Relaxed structures from a DFT study of interstitial Si in InAl3P4 (P-43m)

They can include metastable forms and reference structures, such as a clean host or a free molecule. Learned potentials proposed many of the starting structures, and made any amorphous part.

A periodic cell (Al18In6P24Si, charge +2), relaxed in r2SCAN with forces of up to 0.21 eV/Å left:
49
Lattice="-5.5794 -5.5794 5.5794 -5.5794 5.5794 5.5794 -5.5794 0 -11.1589" pbc="T T T"
Al -8.342 0.008 -8.371
P -7.032 1.485 -7.029
Al -8.378 -2.764 -5.594
In -5.63 -0.028 -5.581
In -11.111 0.054 -5.595
Al -8.401 2.822 -5.619
In -11.164 5.551 -5.553
P -9.743 -4.076 -4.154
P -7.054 -1.457 -4.12
P -9.683 1.5 -4.124
P -12.53 -1.333 -4.045
Al -2.687 -0.164 -2.909
Al -11.14 -2.766 -2.761
Al -8.376 0.007 -2.818
Al -13.954 0.071 -2.769
Al -11.154 2.82 -2.8
Si -3.98 1.633 -1.604
P -7.028 -4.119 -1.472
P -4.114 -1.45 -1.479
P -12.614 1.513 -1.465
P -7.024 1.466 -1.49
P -9.702 4.165 -1.464
P -9.684 -1.436 -1.445
In -11.147 0.054 -0.054
Al -8.345 -2.77 -0.024
In -5.635 -0.058 0.041
Al -8.394 2.782 -0.049
P -1.465 -1.453 1.45
P -12.7 -1.331 1.358
P -9.697 1.463 1.439
P -4.098 1.459 1.431
P -6.965 4.04 1.362
P -9.688 -4.104 1.461
P -7.055 -1.483 1.475
Al -11.352 -2.671 2.645
Al -5.553 -2.766 2.769
Al -8.338 0.034 2.753
Al -13.998 0.066 2.773
Al -11.159 2.795 2.76
Al -5.555 2.775 2.782
P -7.057 -4.103 4.104
P -9.674 -1.47 4.086
P -4.124 -1.431 4.109
P -7.023 1.461 4.109
In -11.166 0.016 5.561
Al -8.352 2.796 5.565
Al -8.242 -2.659 5.76
P -9.71 1.462 7.002
P -9.722 -1.419 9.662

A periodic cell (Al18In6P24Si), relaxed in r2SCAN:
49
Lattice="-5.5794 -5.5794 5.5794 -5.5794 5.5794 5.5794 -5.5794 0 -11.1589" pbc="T T T"
P -7.051 1.464 -7.179
In -5.304 0.175 -5.892
Al -8.309 -2.595 -5.669
Al -8.411 2.676 -5.713
In -11.109 -5.525 -5.532
P -9.767 -3.761 -4.251
P -6.933 -1.267 -4.278
P -9.741 1.419 -4.199
Al -5.532 -2.577 -2.895
Al -8.357 0.012 -2.859
Al -11.311 2.588 -2.859
Al -11.249 -2.617 -2.827
Al -2.711 0.036 -2.789
Al -5.513 2.665 -2.811
Al -8.434 4.54 -2.768
Si -8.927 -4.429 -2.262
P -4.067 -1.374 -1.476
P -9.746 -1.339 -1.471
P -12.785 1.4 -1.468
P -7.025 1.419 -1.469
P -6.942 -3.741 -1.429
P -9.93 3.595 -1.292
Al -8.397 -2.624 0.034
In -5.57 -0.007 -0.001
In -11.231 0.085 0.001
Al -8.358 2.602 0.098
P -12.488 -1.74 1.267
P -9.596 -4.124 1.442
P -4.148 1.494 1.42
P -7.058 4.136 1.391
P -7.058 -1.353 1.51
P -9.768 1.412 1.551
Al -2.807 0.027 2.694
Al -5.608 -2.742 2.765
Al -5.618 2.81 2.752
Al -8.413 0.009 2.859
P -4.135 -1.387 4.026
P -7.002 -4.081 4.149
P -9.765 -1.465 4.111
P -7.072 1.498 4.103
P -4.183 4.123 4.114
In -5.622 -0.004 5.498
In -11.249 0.059 5.472
Al -8.404 -2.755 5.564
Al -8.382 2.825 5.552
P -7.141 -1.343 6.984
P -9.788 1.501 6.966
P -7.023 4.127 7.014
Al -8.524 0.015 8.319

A periodic cell (Al18In6P24Si, charge -2), relaxed in r2SCAN with forces of up to 0.12 eV/Å left:
49
Lattice="-5.5794 -5.5794 5.5794 -5.5794 5.5794 5.5794 -5.5794 0 -11.1589" pbc="T T T"
P -7.022 -1.419 -9.587
P -7.137 1.626 -7.239
In -5.657 0.194 -5.811
Al -8.446 -2.94 -5.737
In -11.071 -0.037 -5.61
Al -8.44 2.793 -5.622
Si -7.407 -1.126 -4.632
P -9.766 -4.189 -4.193
P -9.808 1.56 -4.127
P -5.844 -1.071 -3.075
Al -11.171 -2.732 -2.928
Al -3.255 -0.2 -2.885
Al -8.366 0.119 -2.867
Al -5.629 2.799 -2.842
Al -11.18 2.846 -2.729
P -9.689 -1.419 -1.585
P -12.606 1.347 -1.529
P -7.068 -4.221 -1.437
P -7.085 1.547 -1.433
P -9.711 4.158 -1.43
P -3.849 -1.685 -1.112
In -5.612 -0.118 -0.179
Al -8.39 -2.744 -0.098
In -0.14 -0.013 -0.074
In -11.135 -0.059 -0.029
Al -8.409 2.822 0.042
P -9.762 -4.019 1.317
P -12.662 -1.463 1.394
P -7.041 -1.498 1.382
P -4.229 1.436 1.371
P -9.648 1.345 1.455
P -7.15 4.102 1.539
Al -5.698 -2.881 2.749
Al -13.984 -0.037 2.744
Al -2.893 0.03 2.744
Al -8.334 -0.087 2.778
Al -5.65 2.738 2.776
Al -10.828 2.494 3.155
P -7.232 -4.237 4.005
P -4.193 -1.547 4.011
P -9.746 -1.478 4.104
P -7.021 1.373 4.147
P -4.209 4.103 4.098
Al -8.41 -2.85 5.518
In -11.239 -0.111 5.627
Al -8.188 2.614 5.83
P -7.061 -1.451 6.908
P -9.75 1.34 7.084
Al -8.391 -0.104 8.344

A periodic cell (Al18In6P24Si, charge -2), relaxed in r2SCAN with forces of up to 0.10 eV/Å left:
49
Lattice="-5.5794 -5.5794 5.5794 -5.5794 5.5794 5.5794 -5.5794 0 -11.1589" pbc="T T T"
Al -8.355 -0.049 -8.339
P -6.974 1.342 -6.99
P -9.654 4.068 -6.955
Al -8.368 -2.815 -5.659
In -5.412 -0.195 -5.573
In -11.173 5.516 -5.558
In -11.112 -0.092 -5.507
Al -8.242 2.752 -5.548
P -9.706 -4.1 -4.223
P -7.034 -1.55 -4.175
P -9.633 1.414 -4.159
P -12.605 -1.519 -4.059
Al -11.237 2.705 -2.932
Al -8.34 -0.083 -2.833
Al -11.134 -2.887 -2.747
Al -5.723 -2.833 -2.641
Al -2.852 -0.012 -2.647
P -9.839 4.259 -1.937
P -6.92 1.349 -1.602
P -9.666 -1.54 -1.482
P -12.658 1.422 -1.524
P -7.159 -4.224 -1.392
P -4.227 -1.457 -1.346
Al -8.929 2.33 -0.954
In -10.798 0.33 -0.188
Al -8.421 -2.854 0.031
In -5.644 0.015 0.11
P -8.84 3.294 1.129
P -12.443 -1.387 1.315
P -9.688 -4.187 1.473
P -7.052 -1.543 1.5
P -4.14 1.418 1.555
P -6.945 4.139 1.786
Si -9.717 1.35 1.882
Al -13.878 0.027 2.571
Al -11.148 -2.804 2.709
Al -5.602 -2.873 2.802
Al -8.307 -0.186 2.989
Al -5.532 2.69 2.983
P -4.153 -1.497 4.086
P -7.057 -4.129 4.211
P -9.74 -1.597 4.225
P -7.023 1.36 4.257
In -11.259 -0.114 5.579
Al -8.476 2.727 5.583
Al -8.384 -2.843 5.686
P -9.769 1.338 7.04
P -7.136 4.074 6.97
Al -8.394 -0.07 8.385

A periodic cell (Al18In6P24Si, charge -2), relaxed in r2SCAN with forces of up to 0.17 eV/Å left:
49
Lattice="-5.5794 -5.5794 5.5794 -5.5794 5.5794 5.5794 -5.5794 0 -11.1589" pbc="T T T"
P -7.006 -1.45 -9.569
Al -8.345 0.075 -8.334
P -9.684 -1.358 -7.006
P -7.002 1.511 -7.006
P -9.744 4.169 -6.915
Al -8.402 -2.759 -5.585
In -5.516 0.061 -5.571
Al -8.381 2.8 -5.555
P -9.769 -4.115 -4.161
P -7.042 -1.415 -4.18
P -12.613 -1.394 -4.084
P -9.706 1.487 -4.089
Al -2.646 0.235 -3.004
Al -11.14 -2.752 -2.795
Al -8.325 0.049 -2.804
Al -13.977 -0.018 -2.675
Al -11.174 2.77 -2.703
P -7.294 -4.305 -1.593
P -9.647 -1.412 -1.523
P -7.001 1.516 -1.478
P -12.625 1.439 -1.393
P -9.747 4.061 -1.404
Si -3.55 -0.828 -1.152
P -4.998 -2.536 -1.018
Al -8.191 -2.679 -0.122
In -11.111 -0.032 -0.026
In -0.157 0.039 -0.004
Al -8.299 2.84 0.005
In -5.461 0.215 0.054
P -9.636 -3.94 1.325
P -12.613 -1.456 1.434
P -6.975 -1.304 1.44
P -9.663 1.45 1.38
P -6.931 4.225 1.364
P -4.092 1.649 1.619
Al -11.396 2.518 2.581
Al -14.132 -0.133 2.705
Al -11.112 -2.743 2.776
Al -5.526 -2.659 2.779
Al -8.344 0.064 2.804
Al -5.614 2.92 2.862
P -6.99 -3.935 4.093
P -9.687 -1.392 4.111
P -7.058 1.537 4.159
In -11.083 0.221 5.46
Al -8.382 -2.715 5.6
In -5.606 0.069 5.594
Al -8.399 2.833 5.664
P -9.668 1.442 7.186

A periodic cell (Al36In12P48Si, charge -1, atomic moments summing to 0.3 μB), relaxed in r2SCAN:
97
Lattice="5.5794 11.1589 5.5794 5.5794 5.5794 -11.1589 -5.5794 11.1589 -5.5794" pbc="T T T"
P 1.475 18.252 -15.247
Al 2.778 16.735 -13.952
P 1.439 15.26 -12.635
P 4.018 23.783 -12.543
In 5.57 11.165 -11.161
Al 2.762 13.906 -11.187
In -0.019 16.715 -11.188
Al 2.786 19.531 -11.189
In 5.566 5.628 -11.07
P 4.121 15.238 -9.783
P 1.45 18.174 -9.763
P 4.152 20.868 -9.761
P 4.112 9.701 -9.71
P 1.414 12.588 -9.718
P -1.461 15.273 -9.711
P 7.026 23.746 -9.688
Al 2.78 16.675 -8.452
Al 2.799 22.363 -8.514
Al 2.782 11.161 -8.385
Al -0.012 13.945 -8.359
Al 5.574 13.954 -8.397
Al 5.609 19.532 -8.446
Al 8.358 22.282 -8.365
Al 5.558 25.076 -8.368
Al 5.563 8.38 -8.35
Al 0.072 8.29 -8.244
Al -2.826 11.199 -8.232
P 1.259 20.996 -7.453
P 4.199 18.11 -7.222
P 4.109 12.633 -7.069
P 1.463 15.269 -7.066
P 6.999 15.326 -7.061
P 4.095 7.03 -7.043
P 1.466 9.726 -7.017
P 7.028 9.718 -7.045
P -1.469 12.688 -6.964
P 9.692 18.182 -7.016
P 7.006 20.84 -7.031
P 4.081 23.742 -7.046
Al 2.282 19.156 -6.445
In 0.204 16.965 -5.66
Al 2.748 8.357 -5.598
In -0.009 11.181 -5.569
In 5.564 11.177 -5.604
Al 2.779 13.949 -5.594
Al 8.305 14.006 -5.584
In 5.534 16.749 -5.567
Al 8.355 19.517 -5.573
In 5.521 22.274 -5.588
In 0.013 5.548 -5.517
Al -2.809 8.367 -5.544
Al -2.748 14.043 -5.51
P 2.341 20.188 -4.416
P 4.031 9.733 -4.219
P 7.008 12.666 -4.169
P -1.359 15.414 -4.161
P 1.463 7.024 -4.103
P -1.451 9.705 -4.116
P 1.454 12.634 -4.117
P 4.146 15.231 -4.114
P 9.682 15.275 -4.102
P 7.028 18.174 -4.114
Si 1.494 18.191 -3.806
P 4.268 20.949 -3.811
Al 5.457 8.344 -2.966
Al -0.001 2.769 -2.767
Al 2.784 5.558 -2.777
Al 0.001 8.365 -2.788
Al 2.781 11.166 -2.792
Al 5.58 13.911 -2.762
Al -0.01 13.987 -2.815
Al -2.78 16.744 -2.803
Al 8.351 16.712 -2.775
Al 2.88 16.622 -2.676
Al -0.098 19.552 -2.65
P -1.47 7.018 -1.48
P 4.098 7.049 -1.503
P 1.453 9.703 -1.461
P -1.464 12.627 -1.49
P 1.446 4.117 -1.437
P 4.155 12.561 -1.435
P 1.464 15.22 -1.414
P 7.024 15.267 -1.431
P 4.145 18.166 -1.371
P 1.411 20.896 -1.343
In 0.015 16.759 -0.055
Al 2.793 8.365 -0.013
In 5.675 11.059 0.014
In -0.009 11.168 -0.032
Al 2.818 13.891 -0.004
Al 8.355 13.929 0.017
P 1.455 7.038 1.445
P 1.473 12.593 1.43
P 4.117 9.694 1.459
P 7.043 12.604 1.481
P 4.117 15.244 1.474
Al 2.793 11.157 2.774

A periodic cell (Al18In6P24Si, charge -1, atomic moments summing to 0.2 μB), relaxed in r2SCAN with forces of up to 0.10 eV/Å left:
49
Lattice="-5.5794 -5.5794 5.5794 -5.5794 5.5794 5.5794 -5.5794 0 -11.1589" pbc="T T T"
P -7.061 1.463 -7.194
In -5.203 0.236 -5.987
Al -8.294 -2.569 -5.668
Al -8.404 2.682 -5.699
In -11.049 -5.528 -5.458
P -6.897 -1.228 -4.316
P -9.762 -3.695 -4.225
P -9.739 1.411 -4.192
Al -5.535 -2.551 -2.911
Al -8.347 -0.016 -2.868
Al -11.305 2.6 -2.853
Al -11.275 -2.587 -2.818
Al -2.69 0.034 -2.772
Al -5.522 2.668 -2.816
Al -8.397 4.441 -2.769
Si -8.871 -4.513 -2.321
P -4.064 -1.374 -1.471
P -9.753 -1.334 -1.461
P -12.805 1.403 -1.476
P -7.029 1.409 -1.471
P -6.971 -3.677 -1.438
P -9.949 3.574 -1.277
In -5.581 -0.012 -0.005
In -11.242 0.092 0.002
Al -8.405 -2.599 0.062
Al -8.364 2.618 0.084
P -12.445 -1.776 1.229
P -4.16 1.494 1.425
P -7.057 4.13 1.398
P -9.572 -4.128 1.461
P -7.06 -1.343 1.536
P -9.769 1.415 1.557
Al -2.808 0.023 2.686
Al -5.615 -2.759 2.776
Al -5.627 2.81 2.765
Al -8.431 0.014 2.875
P -4.137 -1.387 4.018
P -9.772 -1.472 4.115
P -7.079 1.494 4.118
P -4.19 4.119 4.128
P -6.984 -4.097 4.186
In -11.329 0.049 5.402
In -5.615 -0.011 5.506
Al -8.41 -2.762 5.569
Al -8.401 2.812 5.565
P -9.833 1.479 6.948
P -7.164 -1.33 6.986
P -7.031 4.118 7.013
Al -8.558 0.022 8.322

A periodic cell (Al18In6P24Si, charge -1, atomic moments summing to 0.3 μB), relaxed in r2SCAN with forces of up to 0.10 eV/Å left:
49
Lattice="-5.5794 -5.5794 5.5794 -5.5794 5.5794 5.5794 -5.5794 0 -11.1589" pbc="T T T"
P -7.526 1.236 -6.923
In -5.365 0.309 -5.938
Al -8.204 -2.729 -5.601
In -11.159 -0.039 -5.568
In -11.178 -5.483 -5.464
Al -8.515 2.793 -5.535
P -6.809 -1.338 -4.302
P -9.404 -4.171 -4.183
P -9.763 1.427 -4.078
Al -8.13 0.094 -2.958
Al -2.777 -0.042 -2.797
Al -11.174 2.785 -2.781
Al -12.22 -2.453 -2.383
Si -10.053 -3.268 -2.207
P -9.628 4.095 -1.56
P -4.112 -1.494 -1.489
P -12.598 1.442 -1.497
P -6.934 1.522 -1.517
P -9.176 -1.329 -1.449
In -11.118 -0.191 -0.249
In -5.605 -0.036 -0.066
Al -8.358 2.765 -0.058
Al -8.187 -2.833 0.02
P -9.706 1.386 1.329
P -9.596 -4.121 1.449
P -12.526 -1.557 1.354
P -4.203 1.437 1.421
P -7.033 4.113 1.416
P -1.482 -1.453 1.469
P -6.964 -1.448 1.509
Al -11.067 -2.789 2.713
Al -13.762 -0.087 2.73
Al -3.003 -0.132 2.74
Al -8.352 0.031 2.736
Al -11.106 2.784 2.665
Al -5.631 -2.828 2.846
Al -5.609 2.803 2.794
P -9.691 -1.43 4.042
P -12.499 1.439 4.059
P -7.036 1.451 4.128
P -7.081 -4.159 4.155
P -4.187 -1.578 4.175
P -4.211 4.188 4.161
Al -8.486 -2.815 5.511
In -11.114 -0.024 5.551
Al -8.374 2.783 5.576
P -7.316 -1.334 6.876
P -9.77 1.503 7.031
Al -8.469 0.061 8.372

A periodic cell (Al18In6P24Si, charge +1, atomic moments summing to 0.3 μB), relaxed in r2SCAN with forces of up to 0.24 eV/Å left:
49
Lattice="-5.5794 -5.5794 5.5794 -5.5794 5.5794 5.5794 -5.5794 0 -11.1589" pbc="T T T"
P -7.05 1.393 -7.038
Al -8.383 -2.818 -5.579
In -5.563 -0.271 -5.573
In -11.142 -0.023 -5.587
Al -8.379 2.805 -5.566
In -11.146 5.551 -5.589
P -9.689 1.452 -4.151
P -9.71 -4.139 -4.127
P -12.602 -1.462 -4.124
P -7.069 -1.523 -4.069
P -12.587 4.09 -4.141
Al -11.127 -2.792 -2.835
Al -13.933 -0.008 -2.795
Al -8.311 0.09 -2.815
Al -11.142 2.76 -2.811
Al -2.708 -0.11 -2.729
P -15.254 -1.458 -1.465
P -9.664 -1.384 -1.473
P -12.614 1.468 -1.467
P -9.636 4.051 -1.493
P -7.003 -4.149 -1.428
P -4.108 -1.494 -1.429
P -6.974 1.461 -1.447
Si -11.018 -3.078 -0.09
Al -8.299 -2.799 -0.017
In -5.552 -0.028 0.011
In -11.144 0.103 0.012
Al -8.313 2.764 0.012
P -9.661 -4.192 1.505
P -7.017 -1.465 1.467
P -12.608 -1.405 1.472
P -4.089 1.42 1.464
P -9.661 1.469 1.48
P -6.978 4.081 1.464
Al -2.822 -0.104 2.743
Al -11.138 -2.773 2.822
Al -5.576 -2.826 2.783
Al -8.338 -0.011 2.801
Al -13.96 0.053 2.82
Al -11.135 2.76 2.822
Al -5.536 2.752 2.806
P -7.027 -4.155 4.127
P -9.66 -1.467 4.131
P -4.131 -1.496 4.127
P -7.006 1.434 4.128
Al -8.346 -2.815 5.586
In -11.123 -0.034 5.594
Al -8.347 2.746 5.585
P -9.689 1.435 7.037

A periodic cell (Al18In6P24Si), relaxed in r2SCAN:
49
Lattice="-5.5794 -5.5794 5.5794 -5.5794 5.5794 5.5794 -5.5794 0 -11.1589" pbc="T T T"
In -5.539 0 -11.075
Al -8.34 0.026 -8.387
P -7.002 1.446 -7.042
Al -8.357 -2.619 -5.601
In -11.16 -0.014 -5.563
In -5.516 0.071 -5.556
Al -8.359 2.677 -5.55
P -9.93 -3.728 -4.21
P -6.989 -1.352 -4.106
P -9.718 1.418 -4.072
P -12.581 4.107 -4.068
Al -5.502 -2.675 -2.742
Al -11.264 -2.584 -2.661
Al -8.355 0.01 -2.722
Al -2.655 -0.024 -2.714
Al -5.422 2.581 -2.686
Al -11.2 2.701 -2.74
Si -7.13 -3.931 -1.455
P -15.236 -1.449 -1.361
P -4.036 -1.39 -1.39
P -7.012 1.423 -1.358
P -12.71 1.455 -1.413
P -9.756 -1.341 -1.344
P -9.773 3.916 -1.275
Al -8.454 -2.687 0.125
In -5.544 -0.024 0.083
In -11.282 0.067 0.142
Al -8.348 2.672 0.161
P -12.378 -1.838 1.435
P -9.574 -4.216 1.525
P -7.043 -1.417 1.539
P -4.1 1.481 1.497
P -6.981 4.066 1.524
P -9.722 1.422 1.581
P -13.574 1.223 2.082
Al -5.577 -2.773 2.806
Al -8.363 -0.001 2.887
Al -5.535 2.781 2.88
Al -13.651 -0.78 3.049
P -4.122 -1.379 4.068
P -6.965 -4.106 4.199
P -9.665 -1.512 4.17
P -7.032 1.47 4.187
In -11.279 -0.079 5.462
Al -8.34 -2.79 5.639
Al -8.37 2.789 5.632
P -9.819 1.438 6.973
P -7.102 -1.366 7.072
Al -8.47 0.053 8.372

A periodic cell (Al18In6P24Si, charge +4), relaxed in HSE06:
49
Lattice="-5.5794 -5.5794 5.5794 -5.5794 5.5794 5.5794 -5.5794 0 -11.1589" pbc="T T T"
Al -8.283 -0.122 -8.419
P -6.876 1.51 -7.072
P -9.637 -1.472 -7.043
In -11.012 0.102 -5.693
Al -8.293 -2.746 -5.567
In -11.215 -5.478 -5.484
In -5.413 -0.108 -5.46
Al -8.295 2.846 -5.429
P -12.531 4.056 -4.152
P -9.649 -4.084 -4.083
P -12.446 -1.491 -4.08
P -6.992 -1.456 -4.1
P -9.649 1.443 -4.104
Al -13.948 -2.783 -2.787
Si -10.979 -2.782 -2.785
Al -8.308 -0.004 -2.796
Al -2.759 -0.002 -2.817
Al -11.091 2.787 -2.759
Al -13.875 0.141 -2.744
P -9.682 -1.485 -1.475
P -4.048 -1.462 -1.475
P -7.013 1.467 -1.455
P -9.643 4.122 -1.468
P -6.956 -4.111 -1.443
P -15.257 -1.428 -1.421
P -12.536 1.478 -1.4
In -5.64 -0.116 -0.122
Al -8.305 -2.828 -0.001
In -11.104 -0.006 0.021
Al -8.337 2.776 0.007
P -9.649 1.441 1.448
P -4.088 1.437 1.439
P -7.014 4.142 1.426
P -9.66 -4.087 1.468
P -6.998 -1.468 1.458
P -12.546 -1.405 1.509
Al -5.502 -2.787 2.737
Al -11.113 -2.793 2.819
Al -8.344 -0.022 2.762
Al -11.09 2.769 2.785
Al -5.695 2.793 2.786
Al -13.875 0.022 2.863
P -6.946 -4.143 4.051
P -9.647 -1.453 4.134
P -7.044 1.423 4.129
Al -8.293 -2.834 5.44
In -11.111 -0.013 5.573
Al -8.348 2.779 5.566
P -9.645 1.432 7.012

A periodic cell (Al18In6P24Si, charge +3, net moment 1 μB), relaxed in HSE06:
49
Lattice="-5.5794 -5.5794 5.5794 -5.5794 5.5794 5.5794 -5.5794 0 -11.1589" pbc="T T T"
P -7.074 1.538 -7.083
Al -8.424 2.903 -5.73
Al -8.395 -2.709 -5.615
In -5.663 0.18 -5.546
P -7.039 -1.405 -4.18
P -9.759 1.514 -4.175
P -9.713 -4.05 -4.126
Al -11.197 -2.706 -2.802
Al -5.6 -2.706 -2.827
Al -8.398 -0.055 -2.814
Al -2.792 0.093 -2.773
Al -8.392 2.814 -2.82
Al -11.321 2.891 -2.843
P -7.084 -4.05 -1.503
P -9.754 -1.408 -1.45
P -4.149 -1.388 -1.507
P -12.682 1.532 -1.493
P -7.033 1.514 -1.456
P -9.701 4.291 -1.519
In -11.125 0.186 -0.093
Al -8.401 -2.709 -0.011
In -5.508 -0.021 0.067
Al -8.373 2.898 0.096
P -9.697 -4.049 1.442
P -7.076 -1.388 1.434
P -1.521 -1.342 1.403
P -4.156 1.559 1.435
P -12.667 -1.281 1.463
P -9.722 1.541 1.455
P -7.043 4.244 1.458
Al -11.05 -2.683 2.795
Al -5.608 -2.722 2.762
Al -8.368 0.086 2.772
Al -2.848 0.084 2.756
Si -13.978 0.221 2.764
Al -5.611 2.873 2.764
P -7.044 -4.029 4.121
P -4.14 -1.392 4.094
P -9.691 -1.341 4.13
P -7.063 1.559 4.097
In -5.703 -0.021 5.457
Al -8.413 2.865 5.547
In -5.61 -5.504 5.555
Al -8.382 -2.716 5.565
In -11.184 0.076 5.551
P -7.064 -1.385 7.034
P -9.749 1.548 6.987
Al -8.422 0.092 8.301
P -9.755 -1.336 9.647

A periodic cell (Al18In6P24Si, charge +2), relaxed in HSE06:
49
Lattice="-5.5794 -5.5794 5.5794 -5.5794 5.5794 5.5794 -5.5794 0 -11.1589" pbc="T T T"
P -7.082 1.432 -7.029
Al -8.378 -2.778 -5.713
In -5.51 0.072 -5.646
Al -8.391 2.79 -5.593
P -9.733 1.481 -4.15
P -9.715 -4.141 -4.133
P -7.023 -1.432 -4.137
Al -11.302 -2.787 -2.798
Si -8.365 -2.794 -2.794
Al -2.772 -0.005 -2.769
Al -8.37 0.147 -2.791
Al -11.176 2.792 -2.806
P -9.712 -1.439 -1.451
P -12.614 1.44 -1.491
P -7.027 -4.141 -1.447
P -4.096 -1.435 -1.42
P -7.01 1.482 -1.43
P -9.72 4.068 -1.436
In -5.573 0.001 0.009
Al -8.351 2.787 0.017
Al -8.366 -2.779 0.133
In -11.222 0.065 0.056
P -12.598 -1.503 1.434
P -4.132 1.462 1.448
P -9.706 -4.135 1.495
P -1.47 -1.457 1.468
P -7.011 -1.434 1.483
P -9.665 1.428 1.45
P -7.049 4.122 1.471
Al -11.147 -2.785 2.806
Al -5.584 -2.805 2.79
Al -13.953 -0.143 2.791
Al -8.346 -0.001 2.817
Al -2.817 0.001 2.761
Al -11.022 2.796 2.797
Al -5.583 2.779 2.789
P -7.033 -4.123 4.126
P -9.69 -1.459 4.112
P -4.151 -1.435 4.092
P -7.033 1.462 4.131
In -5.644 5.5 5.512
Al -8.38 -2.804 5.574
In -11.094 -0.079 5.645
In -5.588 0.001 5.565
Al -8.362 2.776 5.589
P -7.064 -1.432 7
P -9.71 1.457 7.037
Al -8.391 -0.007 8.35
P -9.694 -1.462 9.687

A periodic cell (Al18In6P24Si, charge +1, net moment 1 μB), relaxed in HSE06:
49
Lattice="-5.5794 -5.5794 5.5794 -5.5794 5.5794 5.5794 -5.5794 0 -11.1589" pbc="T T T"
P -7.004 1.444 -7.178
Al -8.326 -2.577 -5.708
In -5.478 0.082 -5.72
Al -8.393 2.67 -5.72
In -11.116 -5.553 -5.551
P -9.794 -3.734 -4.283
P -6.998 -1.314 -4.208
P -9.731 1.446 -4.181
Al -5.493 -2.565 -2.877
Al -11.327 2.595 -2.851
Al -11.269 -2.591 -2.826
Al -8.39 0.03 -2.822
Al -2.694 0.045 -2.802
Al -5.503 2.66 -2.829
Al -8.483 4.426 -2.727
Si -8.744 -4.448 -2.46
P -9.761 -1.357 -1.453
P -4.055 -1.345 -1.472
P -12.794 1.396 -1.465
P -7.036 1.443 -1.475
P -6.922 -3.724 -1.416
P -9.991 3.626 -1.227
In -5.566 0.02 -0.006
In -11.241 0.09 0.012
Al -8.392 -2.598 0.055
Al -8.363 2.606 0.115
P -12.5 -1.727 1.281
P -9.596 -4.146 1.393
P -4.134 1.509 1.416
P -7.056 4.133 1.389
P -7.041 -1.344 1.504
P -9.769 1.405 1.56
Al -2.797 0.035 2.681
Al -5.606 2.815 2.75
Al -5.595 -2.745 2.751
Al -8.401 0.011 2.863
P -4.144 -1.359 4.014
P -6.982 -4.08 4.142
P -9.763 -1.472 4.093
P -7.061 1.507 4.097
P -4.159 4.121 4.111
Al -8.394 -2.758 5.547
In -11.24 0.03 5.475
In -5.615 0.021 5.506
Al -8.374 2.829 5.544
P -9.79 1.5 6.94
P -7.138 -1.341 6.971
P -7.018 4.127 7.013
Al -8.526 0.021 8.302

A periodic cell (Al18In6P24Si), relaxed in HSE06:
49
Lattice="-5.5794 -5.5794 5.5794 -5.5794 5.5794 5.5794 -5.5794 0 -11.1589" pbc="T T T"
Al -8.361 -0.045 -8.345
P -6.989 1.362 -6.997
P -9.65 4.072 -6.947
Al -8.375 -2.849 -5.648
In -5.481 -0.148 -5.584
Al -8.264 2.756 -5.554
In -11.131 -0.095 -5.544
P -9.716 -4.133 -4.181
P -7.02 -1.578 -4.194
P -9.658 1.4 -4.15
P -12.6 -1.506 -4.07
Al -11.306 2.706 -3.02
Al -8.353 -0.148 -2.898
Al -11.155 -2.87 -2.768
Al -5.678 -2.864 -2.705
Al -2.832 0.032 -2.605
P -9.904 4.134 -1.863
P -6.958 1.28 -1.622
P -9.677 -1.53 -1.486
P -12.635 1.416 -1.538
P -7.138 -4.24 -1.399
P -4.225 -1.48 -1.38
Al -8.679 2.519 -0.761
In -11.031 0.098 -0.124
Al -8.395 -2.846 0.028
In -5.631 -0.031 0.109
P -8.812 3.503 1.238
P -1.581 -1.486 1.351
P -12.482 -1.405 1.394
P -9.686 -4.195 1.464
P -7.04 -1.562 1.5
P -4.147 1.409 1.531
Si -9.619 1.422 1.633
P -6.861 4.2 1.861
Al -11.121 -2.818 2.732
Al -13.937 -0.013 2.657
Al -5.584 -2.875 2.813
Al -8.316 -0.157 2.904
Al -5.506 2.661 2.999
P -4.132 -1.507 4.099
P -7.051 -4.089 4.234
P -9.74 -1.563 4.199
P -7.049 1.359 4.226
In -11.226 -0.094 5.601
Al -8.484 2.714 5.572
In -5.597 5.53 5.584
Al -8.391 -2.817 5.687
P -9.749 1.349 7.055
Al -8.387 -0.077 8.378

A periodic cell (Al18In6P24Si, charge -1, net moment 1 μB), relaxed in HSE06:
49
Lattice="-5.5794 -5.5794 5.5794 -5.5794 5.5794 5.5794 -5.5794 0 -11.1589" pbc="T T T"
P -7.064 1.458 -7.187
In -5.195 0.246 -6.001
Al -8.298 -2.579 -5.658
Al -8.416 2.672 -5.701
In -11.097 -5.533 -5.498
P -6.892 -1.208 -4.345
P -9.753 -3.764 -4.234
P -9.738 1.406 -4.186
Al -5.543 -2.52 -2.922
Al -8.344 -0.027 -2.872
Al -11.31 2.587 -2.855
Al -11.257 -2.624 -2.826
Al -2.691 0.037 -2.776
Al -5.524 2.682 -2.831
Al -8.08 4.469 -2.455
Si -8.849 -4.503 -2.304
P -4.066 -1.363 -1.472
P -9.765 -1.34 -1.465
P -12.814 1.402 -1.479
P -7.049 1.429 -1.488
P -6.968 -3.608 -1.423
P -9.932 3.598 -1.313
In -5.596 -0.002 -0.021
In -11.255 0.086 0.001
Al -8.419 -2.58 0.078
Al -8.392 2.612 0.095
P -12.489 -1.754 1.235
P -4.159 1.488 1.417
P -7.071 4.112 1.418
P -9.585 -4.136 1.455
P -7.055 -1.328 1.537
P -9.796 1.411 1.57
Al -5.603 -2.769 2.742
Al -2.813 0.016 2.689
Al -5.618 2.812 2.765
Al -8.425 0.025 2.881
P -4.147 -1.402 4.022
P -9.758 -1.475 4.113
P -7.076 1.507 4.122
P -4.183 4.131 4.122
P -6.982 -4.086 4.17
In -11.422 -0.009 5.327
In -5.62 -0.007 5.503
Al -8.401 -2.758 5.57
Al -8.422 2.805 5.569
P -9.877 1.44 6.89
P -7.148 -1.34 6.99
P -7.037 4.11 7.009
Al -8.567 0.036 8.289
